Computed values

DFT-HSE06 run on SnBa2S4 (#14) finished: calculated lowest direct bandgap = 3.03 eV, calculated energy gap including spin-orbit interaction = 3.01 eV
DFT-r2SCAN run on MnCo5Ga2 (I4/mmm) finished: bulk modulus = 190 GPa
DFT-r2SCAN run on chalcopyrite CdGeP2 (I-42d), (110) surface finished: valence band maximum below the vacuum level = 5.60 eV
DFT-HSE06 run on MgGe2B2O8 (#2) finished: calculated lowest direct bandgap = 5.17 eV